Simulation summary

AgMg$_{7}$Si$_{4}$ in Cm, far configuration; HSE06 (remark: doubtful: it includes the strain energy of another functional's geometry); pairwise interaction energy ΔE$_{int}$ (positive = repulsive) 0.070 eV
Hf$_{2}$CSi in P6$_{3}$/mmc, (11$\bar{2}$0) facet, 6.5 Å slab; HSE06 (remark: doubtful); electronic density of states near the Fermi level (within about 0.2 eV) 0.496 states/eV per atom